DFT-PBEsol gives the solute Sn on the (111) surface of Cu (space group Fm-3m) (unreconstructed, with the B step (close-packed, with a triangular microfacet), on the vicinal (332) surface with terraces 11.7 Å wide, one Sn per 7.6 Å of step, with Sn attached to the step as an adatom) a z − z(unrelaxed step edge) of 0.11 Å, a lateral offset from the unrelaxed step edge toward the lower terrace of 2.24 Å and a closest Sn-Cu contact of 2.63 Å.

r2SCAN+rVV10 predicts that Er-doped monoclinic ZrO2 (P21/c) with Er on 6.25% of cation sites and charge-compensating vacancies on 1.56% of O sites (clamped to the polar phase's (001) plane at +2% biaxial strain, in its own lowest orientation, one quasi-random Zr30Er2O63 cell) has a Bader charge of Er (average) of 2.21 e, a Bader charge of Zr (average) of 2.68 e and a Bader charge of O (average) of -1.35 e.